With PBEsol on rescaled r2SCAN geometries, we obtain for a free-standing wire, 0.63 nm across and running along [110], of Ru₂Al₃ (I4/mmm) (10 atoms per unit cell, composition Al₆Ru₄) (remark: this method missed its lab check on elements' work functions) a WF of 4.37 eV. Calculations on initially unpassivated silver (111) surface with nitrogen adsorbed to an areal density of 3.5 atoms/nm² (A = 0.86 nm² per surface cell) with r2SCAN+rVV10 (remark: a rebuilt layer, which a real surface needn't reach; this method missed its lab check on level shifts) yield a work function (WF) of 4.91 eV and a work function shift with respect to the unmodified surface of 0.41 eV. Calculations on an adlayer of OH on Ir(100) (1.19 nm² cell) with rev-vdW-DF2 yield an eΦ at an adsorbate coverage of 11.8 per nm² of 5.30 eV, an average Bader charge per adsorbate at a coverage of 11.8 nm⁻² of -0.39 e, an eΦ at an adsorbate coverage of 13.4 per nm² of 5.18 eV, an average Bader charge per adsorbate at a coverage of 13.4 nm⁻² of -0.39 e, an eΦ at an adsorbate coverage of 14.3 per nm² of 5.24 eV and an average Bader charge per adsorbate at a coverage of 14.3 nm⁻² of -0.39 e. With RPBE//r2SCAN+rVV10, we obtain for initially unpassivated ruthenium (10-10) surface with iodine adsorbed to an areal density of 6.5 atoms/nm² (A = 0.92 nm² per surface cell) (remark: its electronic state is in doubt; r2SCAN+rVV10 missed its lab check on level shifts; r2SCAN+rVV10's magnetism here may be an artefact) a work function (WF) of 4.00 eV and a work function shift with respect to the unmodified surface of -0.56 eV. With RPBE on rescaled r2SCAN geometries, we obtain for a free-standing 0.92 nm thick (010) film of Ni2Si (Pnma) (5 atomic layers) (remark: this method missed its lab check on elements' work functions) a WF of 4.77 eV. With DFT (r2SCAN), we obtain for a freestanding 1.94-nm-thick (001)-oriented thin film of zirconium trialuminide (I4/mmm) (D0_23, 13 layers, both faces aluminum-terminated, cutting plane 2.14 Å above the next aluminum/zirconium layer) (remark: this method missed its lab check on elements' work functions) a WF of 4.20 eV. With DFT (r2SCAN), we obtain for a freestanding 0.97-nm-thick (010)-oriented thin film of hafnium disilicide (Cmcm) (6 atomic layers, Si termination top and bottom, bulk-truncated d_12(Si–Hf) = 2.10 Å) (remark: this method missed its lab check on elements' work functions) a WF of 5.38 eV. With rev-vdW-DF2, we obtain for Al-terminated NiAl(100) with an adlayer of NH₃ (lateral cell area: 1.0 nm²) an eΦ at an adsorbate coverage of 7.0 per nm² of 2.35 eV, an average Bader charge per adsorbate at a coverage of 7.0 nm⁻² of -0.27 e, an eΦ at an adsorbate coverage of 8.0 per nm² of 2.27 eV and an average Bader charge per adsorbate at a coverage of 8.0 nm⁻² of -0.30 e. Calculations on a free-standing wire, 0.83 nm across and running along [111], of cobalt metal (Fm-3m) (31 atoms per period) with RPBE on rescaled PBEsol geometries (remark: this method missed its lab check on elements' work functions) yield a WF of 3.99 eV. With RPBE on rescaled r2SCAN geometries, we obtain for a free-standing 2.23 nm thick (0001) film of Re (P63/mmc) (10 atomic layers) (remark: this method missed its lab check on elements' work functions) a WF of 4.75 eV. With PBEsol on rescaled r2SCAN geometries, we obtain for a freestanding 0.46-nm-thick (010)-oriented thin film of rhodium monosilicide (Pnma) (3-layer slab) (remark: this method missed its lab check on elements' work functions) a WF of 4.95 eV. Calculations on a rearranged form of bare C54-TiSi2(001), after adsorbing 0.6 I per nm² (1.57 nm² cell) with rev-vdW-DF2//r2SCAN+rVV10 yield a work function (WF) of 4.65 eV and a work function shift with respect to the unmodified surface of 0.06 eV. With RPBE on rescaled r2SCAN geometries, we obtain for a free-standing wire, 1.02 nm across and running along [0001], of tantalum heminitride (P-3m1) (30 atoms per unit cell, composition Ta₂₀N₁₀) (remark: this method missed its lab check on elements' work functions) a WF of 3.77 eV.